1. Y2LaSe3 (space group Immm): r²SCAN+rVV10 real permittivity ε′ at 633 nm -3.6, imaginary part of the dielectric constant at a wavelength of 633 nm 3.3
2. Au9Ag2Sb (space group P4/mmm): r2SCAN real permittivity ε′ at 633 nm -14, imaginary part of the dielectric constant at a wavelength of 633 nm 10
3. Ag5S2F (space group Cm): r2SCAN real permittivity ε′ at 633 nm 8.0, imaginary part of the dielectric constant at a wavelength of 633 nm 7.1
4. Au5Cu2La5 (space group C2/m): r2SCAN real permittivity ε′ at 633 nm -9.6, imaginary part of the dielectric constant at a wavelength of 633 nm 12